a Si vacancy with added 2 H near the interface of nitrided SiO2 on 4H-SiC(11-20) (2.2 Å into the 4H-SiC from interface 1) was studied in TASK (remark: one site in one model; the same calculation in HSE06 missed its lab check), where its E_t − E_v (-1/-2), 4H-SiC equals 1.86 eV.